First-principles data

Fe7Co2Al3 (C2/m) was studied in PET-OMat-S (machine-learned potential) (remark: without LO-TO splitting), where its ω_max(Γ) equals 371 1/cm. CsY₂TlTe₄ (P6̄m2) was studied in WC, where its volume per atom equals 35 Å³/atom. Within r2SCAN, Tl3Ga5C6 (Pm) is found to have a mean first-shell distance ⟨R⟩ for the Tl site of 2.308 Å. Mo₄Ru₂NiAl₉ (P4mm) was studied in PBEsol, where its formation energy from the elements equals -0.2 eV/atom. Within HLE17, Ag₂CdSiS₃Te (Cm) (+0.8% equibiaxial strain in (001)) is found to have a direction-averaged hole mass mh (harmonic mean) of 1.012 m₀. C₁₆H₂₂Br₆F₂As₂Sn (P1̄) was studied in DD-PBE0, where its calculated Eg equals 3.7 eV. Ag₂SiSeTe₂ (Cmc2₁) (+1.6% equibiaxial strain in (100)) was studied in r2SCAN, where its average electron effective mass equals 0.12 m₀. Within HSE06, SiSe₂ (P2₁/c) is found to have a shortest Se–X distance (X in the first shell) of 2.277 Å and a longest center-to-vertex distance in the Se coordination polyhedron of 2.299 Å. Within mTASK, Mn₄GaC₂As (P6̄m2) (P = 4.5 GPa) is found to have a magnetic moment per atom of 1.4 μ_B/atom. Ti₇Co (Pm3̄) was studied in EAM (force field), where its B0 equals 101 GPa. Ge7C (Pmm2) (+2% biaxial strain in the (010) plane) was studied in r2SCAN, where its density of states N(E) averaged over approximately EF ± 0.2 eV equals 0.058 states/eV per atom, its elastic strain energy equals 8.743 meV atom⁻¹ and its mean in-plane stress σ∥ (positive = tensile) equals 3.555 GPa. Cd₃SnSeTe₃ (R3m) was studied in MACE-MPA-0 (machine-learned potential), where its elastic stiffness constant C44 equals 17.48 GPa, its Poisson's ratio (Hill) equals 0.328, its longitudinal wave speed cL in a polycrystal equals 3.151 km s⁻¹, its polycrystalline shear wave velocity equals 1.594 km s⁻¹ and its Debye temperature ΘD from the average sound velocity equals 174.0 K.